titanium diboride (P6/mmm, hexagonal), N_i migration / r2SCAN+rVV10 on rescaled r2SCAN geometries (remark: not checked against measurements; one hop wasn't confirmed by a DFT saddle, so a barrier may be higher; reaching this path from the most stable site may cost more) / migration barrier for diffusion within the (001) plane (without zero-point energy) 0.36 eV / migration barrier for diffusion within the (001) plane (with zero-point energy from r2SCAN) 0.33 eV
Ta2N (P-31m), He migration by the interstitial mechanism / r2SCAN+rVV10 on rescaled r2SCAN geometries (remark: not checked against measurements; reaching this path from the most stable site may cost more) / migration barrier for diffusion within the (001) plane (without zero-point energy) 0.36 eV / migration barrier for diffusion within the (001) plane (with zero-point energy from r2SCAN) 0.32 eV
tantalum diboride (P6/mmm, hexagonal), C_i migration / PBEsol on rescaled r2SCAN geometries (remark: not checked against measurements; the real crystal is probably full of vacancies, unlike this ideal one) / migration barrier for diffusion within the (001) plane (without zero-point energy) 0.77 eV / migration barrier for diffusion within the (001) plane (with zero-point energy from r2SCAN) 0.72 eV